Computed values

bare Ru(0001) slab, reaction CoCp(CO)2 → C7H4CoO2* + H* (by C-H scission; CoCp(CO)2 = dicarbonyl(cyclopentadienyl)cobalt) at a full inhibitor layer of (dimethylamino)trimethylsilane (bound by SiMe3(NMe2) → SiC5H14N* + ½ H2; 1.9 per nm²), supercell area 1.57 nm², p_gas = 10 Pa by transition-state theory on r²SCAN+rVV10 (remark: not checked against measurements; from a constrained structure, not a true saddle; the inhibitors move aside, over an unknown barrier; the rate leaves out the wait in a deeper state, so may be far too fast; the top may be a constrained point on the way into the layer; with estimated vibrations) -> log10 of the net rate per site in s⁻¹, ignoring competing reactions (150 °C) -5.6, log10 of the net rate per site in s⁻¹, ignoring competing reactions (250 °C) -4.8, log10 of the net rate per site in s⁻¹, ignoring competing reactions (350 °C) -4.2
CH₂CHC(O)CHCCHC* + O* → CHCHC(O)CHCCHC* + OH* on Ni(111) by rev-vdW-DF2 (remark: this method missed its lab check) -> activation barrier from the separately adsorbed reactants 1.51 eV
capture of a free electron by vapor-phase BH₂(CF₃) with dissociation to BH₂⁻ + CF₃ by ωB97M-V//ωB97X-D3(BJ) (remark: not checked against measurements; a ground state's spin is unsure) -> thermochemical threshold energy at 0 K 4.23 eV
bare monoclinic HfO2(-111), N atom (in C2H6N; bonded to 2 C, and to Hf of the surface) of reacted SiMe2(NMe2)2 (split into C4H12NSi (on Hf and O) and C2H6N (on Hf)), coverage 0.76 per nm² by r²SCAN+rVV10 (remark: other products may be lower) -> shortest bond length N-C 1.45 Å, longest bond length N-C 1.46 Å, bond length N-Hf (to the surface) 2.10 Å, height above the adsorbate-free surface's top heavy atom 0.9 Å